Computed values

Within r2SCAN, a S–O defect pair (S_Ge–O_i) in diamond-cubic Ge (at the measured lattice, charge +2, Cs symmetry) is found to have a ⟨d(O–Ge)⟩ (defect O, 2 neighbors, 64-site cell, 1 k-point) of 1.769 angstrom, a ⟨d(S–Ge)⟩ (defect S, 2 neighbors, 64-site cell, 1 k-point) of 2.417 angstrom and a net μ_spin of 0 μ_B.